Simulation summary

Within r2SCAN, monoclinic La2Ce4O11 (1 0 1) [#12] (on: anion) is found to have a H adsorption energy at an anion site of -1.01 eV.
tetragonal Sr3CrO5 (1 0 1) [#130] (on: anion, u: Cr 2) was studied in r²SCAN+U with 2 eV on Cr, where its H adsorption energy at an anion site equals -1.32 eV.
The (001) surface of CoMnO4 [C2/c] (on: anion) was studied in r²SCAN+U, where its H adsorption energy at an anion site equals -2.61 eV.
triclinic copper(II) tungstate (0 1 0) (on: anion) was studied in r²SCAN+U, where its H adsorption energy at an anion site equals -0.82 eV.